| crystal | case | method | remark | d_C-H [Å] | d_C-Si [Å] | vertical offset Δz from the highest non-H atom of the pre-adsorption surface [Å] |
|---|---|---|---|---|---|---|
| amorphous SiO2 with 4.1 OH per nm² | C atom (in C4H11OSi; bonded to 3 H and Si; one of 2 alike) of the adsorbed product of the step O-H* + SiMe3(OEt) → O-SiMe2(OEt)* + CH4, coverage 0.69 per nm² | r2SCAN+rVV10 | one small patch, and a learned potential made the glass; the surface is metastable, as it has a lower form; the product may have lower forms | 1.09 | 1.84 | 1.7 |